First-principles data

gaseous SiF3(thf), name: trifluoro(tetrahydrofuran)silicon
functional: ωB97M-V//ωB97X-D3(BJ)
remark: not checked against measurements
adiabatic electron affinity (the anion is in loosely held pieces): 2.51 eV

Ta:HfO2, tetragonal P42/nmc, 12.5% cation-site substitution with 3.12% cation-site vacancies as charge compensation, relaxed lattice parameters and positions (zero stress), one Hf27Ta4O64 SQS, no configurational averaging
functional: r2SCAN+rVV10
remark: the tetragonal cell is distorted, and is tetragonal only on average
effective coordination number of Ta: 5.9
mean bond length of Ta: 2.002 Å
effective coordination number of Hf: 6.6
mean bond length of Hf: 2.128 Å
effective coordination number of O: 3.2
mean bond length of O: 2.110 Å

H interstitial in amorphous Ga-Zn-O (Ga:Zn = 2:1), averaged over sites
functional: HISS + transition-state theory with r2SCAN prefactors
remark: a learned potential made the glass; not checked against measurements
log10 of the lowest-barrier hop's rate per second (charge +1, the proton moves to another O, at 100 °C): 3.5
log10 of the lowest-barrier hop's rate per second (charge +1, the proton moves to another O, at 250 °C): 6.2
log10 of the lowest-barrier hop's rate per second (charge +1, the proton moves to another O, at 400 °C): 7.7

(2×1)-reconstructed Si(100) with each dimer capped by one OH and one H (OH groups all on the same side of the row), inhibitor layer of aniline (bound by aniline → C6H6N* + H*, opening a bond of the surface), inhibitor coverage 0.8 nm⁻² (molecules), 1.18 nm² cell
functional: r2SCAN+rVV10
remark: this layer may not form
fraction of the surface covered by the molecules' van der Waals spheres: 0.25
diameter of the widest opening: 8.8 Å
mean height of the molecules' top atoms above the surface: 4.4 Å

bare W(110), reaction [C4H10O3P]H* + MoO2Cl2 → [C4H10O3P]MoOCl2(OH)* at a full inhibitor layer of butylphosphonic acid (bound by BuPO3H2 → PC4H10O3* + ½ H2; 5.4 per nm²), 1.48 nm² cell
functional: r2SCAN+rVV10
remark: not checked against measurements
transition-state energy (relative to the separated reactants): -0.47 eV
reaction energy (from the separated reactants to the adsorbed products): -0.76 eV

second transition state in the aqueous cleavage of the Si-Si bond of Si(OH)-Si across the dimer of a nine-atom cage cut from Si(100) and capped with H (a cluster model of silicon) by OH⁻, 3 further explicit waters, etchant at 1 mol/L, direct path with no adduct; at this point: H transfer
functional: B3LYP-D4/C-PCM
Si-Si distance (bond to the leaving group): 3.991 Å
magnitude of the imaginary frequency: 1277 cm-1

TaI2* on Si-terminated TaSi2(10-12)
functional: rev-vdW-DF2
remark: this method missed its lab check; the surface itself rearranges
formation energy (against Ta(s), HI(g) and H2(g)): -3.32 eV

Si2N2O [Cmc21], C on N's site, in its lowest form at each charge
functional: HSE
remark: the supercell may bias an open shell's anisotropy; not checked against measurements
slope of the formation energy with tensile biaxial strain in the (001) plane (charge 0): -57 meV/%
slope of the formation energy with tensile strain under uniaxial stress along [100] (charge 0): -8 meV/%

α-quartz SiO2 [P3221], interstitial C, net spin 0 μB at charge 0 and 1 μB at charge -1
functional: HISS
remark: one vibration describes it poorly; such values missed their lab check
Huang Rhys factor (charge 0, from the geometry of charge -1): 87
effective phonon energy (charge 0, along the 0/-1 configuration coordinate): 24 meV
Huang Rhys factor (charge -1, from the geometry of charge 0): 42
effective phonon energy (charge -1, along the 0/-1 configuration coordinate): 36 meV
emission width at 0 K (electron capture at charge 0): 0.55 eV
emission width at 0 K (hole capture at charge -1): 0.63 eV

pristine (0001) facet of α-phase Al2O3, surface O atom (bonded to 5 Al; 2.2 Å below the adsorbate-free surface's top heavy atom; one of 2 alike) beside reacted ZrCp(NMe2)3 (split into C6H18N3Zr (on Al and O) and C5H5 (on Al)), 0.73 nm⁻² coverage
functional: r2SCAN+rVV10
remark: other products may be lower
shortest bond length O-Al: 1.87 Å
longest bond length O-Al: 2.13 Å

2H-WS2 (P63/mmc) with P on 1% of the S sites (3.7×10²⁰ cm⁻³), bulk layered crystal, periodic array of neutral dopants, at the undoped r2SCAN+rVV10 lattice, no spin-orbit coupling
functional: r2SCAN on r2SCAN+rVV10 geometries
remark: not checked against measurements
Fermi level below the valence band edge (undoped host with as many holes in jellium): 0.268 eV

the gas-phase dissociative ionization e⁻ + HOCH2CH2OH → HOCHCH2OH + H⁺ + 2 e⁻, parent molecule: ethylene glycol
functional: PBE0-D3(BJ)//ωB97X-D3(BJ)
thermochemical threshold energy at 0 K: 17.44 eV

bcc W(110) / one sheet of h-BN / bcc W(110) junction, from the bottom layer upward, supercells of 7:9:7 surface cells, maximum applied strain 1.6%, layer-to-layer rotations of 6° then 6° in the close-packed rows, zigzag rows for the sheet
functional: r2SCAN + Landauer transport
remark: this method missed its lab check on sharp joins of pure metals; an idealized interface; a layer is distorted or partly rebuilt
specific resistance: 7.45 fΩ m²
mean electron reflection probability: 86.0 %
Landauer conductance per area: 0.1155 ×10¹⁵ S/m²

reaction [Ni(H2O)6]²⁺ + CHO2⁻ ⇌ [Ni(CHO2)(H2O)5]⁺ + H2O in aqueous solution, ligand, in any protonation state: formate
functional: r2SCAN-D4/SMD//B3LYP-D4 with 12 explicit outer waters
remark: the same calculation in ωB97M-V/SMD missed its lab check; the method's mean absolute error on like measurements is 1.9 log units
log10 of the binding constant at 25 °C: 5.1

wurtzite Al0.75Sc0.25N in which Hf replaces 8.33% of the cations and C replaces 8.33% of the anions, relaxed lattice parameters and positions (zero stress), one Al32Sc12Hf4C4N44 SQS, no configurational averaging
functional: HSE
remark: not checked against measurements
lattice constant a: 3.294 Å
lattice constant c: 4.951 Å

an isolated pair of neutral Zn and Tl atoms, lowest electronic state found, classical scattering by the repulsive part of the potential, Zn striking Tl at rest, by laboratory energy
functional: scalar-relativistic r2SCAN
remark: not checked against measurements
nuclear stopping cross section (at 132 eV): 232 eV Å²
nuclear stopping cross section (at 396 eV): 451 eV Å²
nuclear stopping cross section (at 1320 eV): 843 eV Å²
nuclear stopping cross section (at 3960 eV): 1400 eV Å²